{"compound": "Ge dangling bond back-bonded to three Ge atoms near the SiO₂/Ge(001) interface", "system": "distance from interface 2 into the Ge: 1.0 Å", "method": "DFT-HSE06", "remark": "one site in one model; this method missed its lab check", "isotropic Ge-73 hyperfine coupling of the atom with the most spin (charge state 0) [MHz]": -195.8}